Calculated properties

Formula & Case & Method & Remark & Core-level Ru 3d5/2 binding-energy shift (relative to the substrate's own line) [eV] & Initial-state part of the Ru 3d5/2 shift (relative to the substrate's own line) [eV] & Final-state (screening) part of the Ru 3d5/2 shift (relative to the substrate's own line) [eV] \\
\hline
pristine RuAl (110) facet & surface Ru atom (bonded to 6 Al and 4 Ru, and to C of the adsorbate; 0.1 Å above the adsorbate-free surface's top heavy atom; one of 2 alike) beside reacted Cr(CO)6 (split into C5CrO5 (on Al and Ru) and CO (on Al and Ru)), θ = 1.00 nm⁻² & r²SCAN ΔSCF on r²SCAN+rVV10 geometries & its lab check passed, but had no case like this; other products may be lower & 0.04 & 0.05 & -0.01 \\